InTaO<sub>2</sub> in No. 187 was studied in PW91, where its B<sub>0</sub> equals 104 GPa.